Computed values

Ba3In2O6 (I4/mmm), (101)-oriented surface, t_film = 8.2 Å by PBEsol => electron affinity (EA) 3.4 eV
MgCd2SeTe2 (Cm), (010)-oriented surface, t_film = 6.7 Å by r²SCAN => electron affinity (EA) 3.5 eV
ordered SrZr0.5Ti0.5O3 (I4/m), (100)-oriented surface, t_film = 11.2 Å by PBEsol => electron affinity (EA) 3.1 eV
Ga2AlAs2Sb (P3m1), (11-20)-oriented surface, t_film = 6.2 Å by LDA => electron affinity (EA) 5.0 eV
thortveitite-type indium disilicate, (110)-oriented surface, t_film = 10.4 Å by PBEsol => electron affinity (EA) 5.0 eV
SiO2 (silicon dioxide) (Pna2_1), (010)-oriented surface, t_film = 14.1 Å by PBE => electron affinity (EA) 4.2 eV; vs lab value: SiO2 (phase not stated): electron affinity 0.9 eV
ordered In0.25Ga0.5Al0.25P (Cm), (010)-oriented surface, t_film = 5.9 Å by PBE+D3(BJ) => electron affinity (EA) 4.9 eV
InGaAlP3 (Cm), (010) surface, 5.9 Å film by HSE06@PBE => electron affinity (EA) 4.7 eV
wurtzite AlAs (P63mc), (11-20) surface, 4.0 Å film by PBEsol => electron affinity (EA) 3.8 eV; vs lab value: AlAs (zincblende, F-43m): electron affinity 3.5 eV (298 K)
YSc3InN5 (Imm2), (010)-oriented surface, t_film = 9.2 Å by optB88-vdW => electron affinity (EA) 3.3 eV
CdZnP2S6 (C2), sheet, 1 layer by PBE+D3(BJ) => electron affinity (EA) 4.0 eV
cubic barium chloride (Fm-3m), (111)-oriented surface, t_film = 12.8 Å by PBEsol => electron affinity (EA) 1.7 eV